DFT results

* Pt(110)/BAs(110) junction: r²SCAN+rVV10 shortest distance across the interface 2.10 Å, potential step due to the interface dipole 0.538 eV